We ran r2SCAN on Pd5Au5In2 in C2/m and found that its interband ε2 at 3 eV is 9.2 and its interband ε2 at 5 eV is 5.6.